DFT (r2SCAN) predicts that a pair made of a substitutional silicon impurity at the indium site and a substitutional nitrogen impurity at the oxygen site in c-indium(III) oxide (charge +4, C1 symmetry, local vibrational mode: the 4th highest of 6 found about its light atoms) (remark: its lab check passed, but had no case like this; the defect has a further local mode, which wasn't calculated) has a harmonic frequency ω of 842 cm-1, a harmonic vibrational frequency with silicon-30 substituted for the defect's silicon-28 atom of 837 cm-1, a harmonic wavenumber after ¹⁴N → ¹⁵N isotopic substitution at the defect N atom of 841 cm-1 and a harmonic vibrational frequency with ¹⁸O substituted for ¹⁶O at an O site 1.65 Å from the defect Si atom of 814 cm-1. DFT (r2SCAN) predicts that Ni-doped Σ3 (111)[1-10] symmetric tilt grain boundary of fcc Al (most favorable interstitial site, 1 solute per 0.83 nm² of boundary) (remark: this method missed its lab check; may depend on the cell's size) has an energy of the segregated solute minus that of the solute on a substitutional site in bulk Al of 1.11 eV. ωB97M-V//ωB97X-D3(BJ) gives gaseous V(NtBu)I3 (name: (tert-butylimido)triiodovanadium) an energy of the optimised cation relative to the vertically ionised molecule of -0.19 eV and an energy of the optimised anion relative to the vertically formed anion of -0.50 eV. optB88-vdW//rev-vdW-DF2 gives the gas–solid reaction Co(CH2CHCH2)(CO)3(g) + 3 O2(g) → Co(s) + 3 CO2(g) + 3 CO(g) + 5/2 H2(g), written per Co(CH2CHCH2)(CO)3 molecule (remark: this method missed its lab check, putting depositions too far uphill) a ZPE-uncorrected reaction energy (electronic energies only) of -9.53 eV, a Gibbs reaction energy at 200 °C, all gases at 1 bar each of -12.72 eV, a Gibbs reaction energy at 300 °C, all gases at 1 bar each of -13.28 eV and a Gibbs reaction energy at 400 °C, all gases at 1 bar each of -13.84 eV. r2SCAN ΔSCF on r2SCAN+rVV10 geometries gives a surface Hf atom (bonded to 4 O and 2 F, and to N of the adsorbate; 0.9 Å below the adsorbate-free surface's top heavy atom; one of 2 alike) beside intact adsorbed Hf(NMe2)4 on fluorinated m-HfO2(001) with 7.6 bridging F/nm² (surface coverage 0.95 nm⁻²) (remark: its lab check passed, but had no case like this; one of several forms of this termination; the surface is metastable, as it has a lower form; its calibration, in a metal, may not carry over; less sure for a transition metal in a compound) a Hf 4f7/2 BE (vs. E_vac of the adsorbate-free surface, one-point calibration to experiment) of 22.47 eV. ωB97X-D3(BJ) gives the ligand redistribution GeCl(CH3)3(g) + Al(CH3)3(g) → Ge(CH3)4(g) + Al(CH3)2Cl(g) a Ge–Cl bond distance (reacting bond, first reactant) of 2.18 Å, a Mayer bond order (MBO) of the reactive Ge–Cl bond in the first reactant of 0.95, a Hirshfeld atomic charge on germanium in reactant 1 of 0.42 e, a length of the reacting Al–C bond in the second reactant of 1.96 Å, an Al-C Mayer BO (reacting bond, reactant 2) of 1.05 and a Hirshfeld partial charge on the Al atom of the second reactant of 0.59 e. binary-encounter-Bethe (BEB) theory on G0W0 levels//ωB97X-D3(BJ) predicts that gaseous TeCl(SH) (name: chloro(sulfanyl)tellurium) (remark: this method missed its lab check) has a maximum total EI cross section of 13.2 Å². ωB97M-V/C-PCM//B3LYP-D4 predicts that the aqueous oxidation of the Ge-Ge bond of GeH(GeH3)2-GeH3 (a cluster model of germanium) by H2O2 with HF (3 further explicit waters, etchant at 1 mol/L, its parts already together, one-step oxidation) (remark: this method missed its lab check) has a ΔG of the reactant complex vs. separated reactants (25 °C) of 39.6 kJ/mol and a Gibbs energy ΔG of the post-reactive complex relative to the reactants at infinite separation (25 °C) of -309.5 kJ/mol. r2SCAN with a full core hole gives an O atom (neighbours Ga at 1.77 Å (which has 3 O), Ga at 1.83 Å (4 O), Zn at 2.08 Å (5 O); 3.12 Å from the defect) at an O vacancy (charge +2; the missing O was bonded to 1 In, 1 Ga and 1 Zn; nearest metals In at 2.1 Å, Ga at 2.4 Å, Zn at 2.7 Å, Ga at 3.6 Å and Ga at 3.7 Å) in a-InGaZnO4 (cooling rate 3 K/ps) (remark: such values missed their lab check; a learned potential made the glass; includes a lasting rearrangement of the glass) a defect-induced shift of the same atom's O K-edge onset of -1.29 eV and an O K-edge NEXAFS centroid shift referenced to the same atom without the defect of -0.20 eV. rev-vdW-DF2 predicts that H2O2/Mo(110) with 2.3 EtCp nm⁻² preadsorbed (1.75 nm² surface supercell) (remark: an adsorbed state may be short-lived) has a longest intra-adsorbate O-H bond length of 1.01 Å and a r(O–O) within the adsorbate of 1.47 Å. HSE06 on r2SCAN geometries gives a Ga atom (bonded to 5 O; 3.78 Å from the defect) at an O vacancy holding one H (charge +1; as H on metal; the missing O was bonded to 3 Ga; nearest metals Ga at 1.9 Å, Ga at 1.9 Å, Ga at 2.2 Å, Ga at 3.2 Å and Ga at 3.4 Å) in amorphous Ga2O3 (remark: such values missed their lab check; a learned potential made the glass) a ⁷¹Ga QCC (C_Q) of -11.1 MHz. LC-ωPBE-D3(BJ)/SMD//B3LYP-D4 with no outer waters gives the aqueous conversion of [Sc(C2H4NO2)(OH)(H2O)4]⁺ (pentagonal bipyramidal, singlet, ligand bound by 1 amine N and 1 carboxyl O) to [Sc(C2H5NO2)(OH)2(H2O)3]⁺ (octahedral, singlet, ligand bound by 1 carboxyl O, protonated at amine N) (balanced by liquid water; ligand, in any protonation state: glycinate) (remark: not checked against measurements) a standard Gibbs free energy change at 25 °C of 7.0 kJ/mol. DFT (r2SCAN) predicts that an oxygen interstitial in vanadium disilicide (VSi2) [P6_222] (most stable position, O coordination: 2 Si + 2 V) has a Bader charge on O of -1.68 e and an O Bader volume of 9.2 Å3. DFT (r2SCAN) predicts that grain-boundary diffusion of Sb along the (10-12)[1-210] symmetric tilt boundary of hcp Ru (remark: this method missed its lab check) has a ΔE_seg (reference: most stable solute site in bulk Ru, negative = segregation favored) of -0.37 eV. DD-PBE0 on HSE06 geometries predicts that a pair made of a substitutional silicon impurity at the aluminum site and a substitutional germanium impurity at the aluminum site in α-aluminum oxide [R-3c] (charge -1, spin 1/2, about C3 symmetry, nucleus: Al with 6 O at 1.87 to 2.07 Å, 2.87 Å from the atom with the most spin) (remark: this charge is never the stable one) has a quadrupole coupling constant CQ(²⁷Al) of 3.85 MHz and a spin-up minus spin-down electron count in the atom's Voronoi cell of 0.064 electrons. DD-PBE0 on HSE06 geometries predicts that Ge on Ga's site next to Li on Ga's site in wurtzite GaN [P63mc] (charge +1, spin 1, about C1 symmetry) has a total spin population on the Ga atoms of -0.03 electrons, a total spin population on the Ge atoms of 0.00 electrons, a total spin population on the Li atoms of 0.06 electrons and a total spin population on the N atoms of 1.97 electrons. LDA on r2SCAN+rVV10 geometries gives a free-standing (111) film of 6 cation layers cut from polar orthorhombic (Pca21) ZrO2 (polar axis c, with 1 × (OH⁻ added on the positive face and H⁺ added on the negative face), doped with 2 La for Zr and 1 O vacancy per 46 Å² cell, dopants in the outermost cation layer at the polarization's positive face) (remark: not checked against measurements) a La doping energy ΔE with uptake of La2O3 (hexagonal) and release of ZrO2 (monoclinic) of -1.168 eV per La. hybrid DFT (HSE06) gives an As dangling bond (backed by one As, one Ga and one In) near the interface of Al2O3 on As-terminated In0.5Ga0.5As(001) (1.4 Å into the In0.5Ga0.5As from interface 2, the lower As-terminated (001) face of In0.5Ga0.5As against Al2O3, total charge 0, reaction: As-H → H in one of that atom's back bonds) (remark: one path at one site in one model; the bonds that change differ from those named; the reactants have a lower arrangement; not checked against measurements) an Ea (forward) of 0.67 eV and an energy of reaction (final minus initial state) of -0.82 eV. rev-vdW-DF2//r2SCAN+rVV10 gives Si(OEt)4 adsorbed on bare GaAs(110) (associative (non-dissociative) adsorption at 0.74 nm⁻²) (remark: the same calculation in r2SCAN+rVV10 missed its lab check) a ΔE_ads (negative means binding) of -0.98 eV. r2SCAN ΔSCF on r2SCAN+rVV10 geometries predicts that a C atom (bonded to H, O and 2 C) of intact adsorbed AlMe2(OiPr) on F-terminated α-cristobalite SiO2(101) (4.9 F/nm²) (surface coverage 0.61 nm⁻²) (remark: not checked against measurements) has a C 1s BE shift from gas-phase DMAI (reference atom: C bonded to H, O and 2 C) of 1.37 eV, an initial-state part of the C 1s shift (relative to C bonded to H, O and 2 C in gaseous AlMe2(OiPr)) of 1.94 eV and a final-state relaxation contribution to the C 1s core-level shift, referenced to C bonded to H, O and 2 C in the free AlMe2(OiPr) molecule of -0.57 eV. DFT (r2SCAN) gives Ru2Al3 [I4/mmm] (structure type Os2Al3, shear plane (001), shear direction [010], other σij = 0) an initial shear modulus of 125 GPa. r2SCAN+rVV10 gives antipolar orthorhombic (Pbca) ZrO2 doped with 6.25 cat.% La, charge-compensated by oxygen vacancies on 1.56% of the O sites (coherent with the (111) plane of the polar phase at +2% biaxial strain, in its own most stable orientation, one SQS supercell (Zr30La2O63)) an average effective coordination number of La of 6.8, a mean bond length around La of 2.421 Å, an average effective coordination number of Zr of 6.6, a mean bond length around Zr of 2.158 Å, an average effective coordination number of O of 3.3 and a mean bond length around O of 2.163 Å. HSE06 ΔSCF on r2SCAN geometries predicts that an O atom (of a hydroxyl; neighbours Zn at 1.96 Å (which has 4 O), Zn at 2.00 Å (4 O), Zn at 2.21 Å (4 O); H at 0.979 Å; 0.98 Å from the defect) at interstitial H (charge +1; as a hydroxyl; nearest metals Zn at 2.4 Å, Zn at 2.4 Å, Zn at 2.6 Å, Ga at 2.8 Å and Zn at 2.8 Å) in a-InGaZnO (In:Ga:Zn = 1:3:6) (remark: a learned potential made the glass; includes a lasting rearrangement of the glass; without the cell's charged background, about 0.2 eV higher per unit of positive charge) has an EB(O 1s) − ⟨EB(O 1s, defect-free film)⟩ of 1.86 eV. r2SCAN+rVV10 with HSE06 band edges predicts that a substitutional beryllium impurity at the aluminum site in ordered AlSb0.75As0.25 [P-43m] (ordered structure, atoms exchanged with the bulk elements) (remark: not checked against measurements) has a defect formation energy at mid-gap of 0.79 eV and a most stable charge state with the Fermi level at midgap of -1 e. harmonic transition-state theory on RPBE//rev-vdW-DF2 gives the reaction SiH4* → SiH3* + H* on Si-terminated NbSi2(10-12) precovered with 5.2 I per nm² (1.53 nm² cell) (remark: the layer rearranges into a higher form than its reference, and a lower one may exist; an adsorbed state may be short-lived; the surface itself rearranges) a log10(k_rev/s⁻¹) at 300 °C, per site at unit coverages of 6.2. ωB97X-D3(BJ) gives the oxidative addition reaction Rh(Me-amd)(CO)(g) + HBr(g) → RhH(Me-amd)Br(CO)(g) (Me-amd: N,N'-dimethylacetamidinate) a ΔS_rxn at 298 K and 1 bar of -149.2 J/(mol K) and a zero-point energy correction to the reaction enthalpy of 9.1 kJ/mol. r2SCAN+rVV10 predicts that a near-interface N dangling bond with two Si back bonds for Si3N4 on polar-oriented GaN (5.5 Å into the amorphous Si3N4 from interface 1, the Ga face, (0001), of GaN against Si3N4, total charge 0, reaction: N• + H2 → N-H + H) (remark: one path at one site in one model; not checked against measurements) has a reaction energy from isolated reactants to isolated products of -0.02 eV. DFT-PBEsol gives layered hexagonal (held flat) BeO with Zn on 4.17% of the cation sites (stress-free, one quasi-random Be46Zn2O48 cell) (remark: not checked against measurements) an energy above the wurtzite phase of 290.5 meV per formula unit. HSE06+D3(BJ) predicts that an O vacancy near the interface of amorphous Al2O3 on monolayer MoS2 (2.8 Å into the amorphous Al2O3 from interface 2, at a site bonded to 3 Al, Fermi level at the VBM of monolayer MoS2, against O2 molecules) (remark: one site in one model; a nearby site is lower; a lower state of another sort isn't counted; a lower structure may be missing; not checked against measurements) has a ΔHf (q = +2) of 1.52 eV. RPBE//rev-vdW-DF2 gives Ni(Me-amd)2 adsorbed on Ni/Si-terminated NiSi(111) precovered with 5.2 Cl per nm² (1.54 nm² cell, Me-amd: N,N'-dimethylacetamidinate) (remark: the same calculation in rev-vdW-DF2 missed its lab check on clean surfaces; the layer rearranges into a higher form than its reference, and a lower one may exist; the search may have missed a lower arrangement of the layer) a binding energy to the surface (negative if bound) of -0.53 eV and a shift in adsorption energy vs. the clean surface (positive if weaker) of 1.82 eV. rev-vdW-DF2 gives the CH3CCHC/Rh(100) adsorption system a d(C_ads–Rh_surf), shortest of 1.92 Å, a length of the longest C-C bond within the adsorbed species of 1.50 Å and a longest intra-adsorbate C-H bond length of 1.11 Å. RPBE on r2SCAN geometries gives a substitutional lithium impurity at the molybdenum site in molybdenum mononitride (MoN) [Pnma] (chemical-potential range limited by precipitation of the pure elements or by vacancies forming spontaneously, without other compounds as competing phases) (remark: not checked against measurements; the perfect host can distort, which makes this less sure) a Li impurity formation energy in the Mo-rich limit, referenced to bulk Li of -0.98 eV and a Li impurity formation energy in the N-rich limit, referenced to bulk Li of -1.42 eV.